DFT results

Co [Fm-3m], free-standing wire, 0.56 nm across and running along [111],, 14-atom repeat unit; PBEsol (remark: a lower magnetic state may have been missed); largest atomic magnetic moment: 1.88 μB; lowest atomic magnetic moment (negative if opposed to the largest): 1.62 μB; net sum of the atomic magnetic moments (per 14-atom cell): 24.70 μB